DFT results

We ran r²SCAN on the (134) surface of Ba3Sr6Mg6Cu6As4P8 (space group C2/m) and found that its surface energy σ is 0.78 J/m².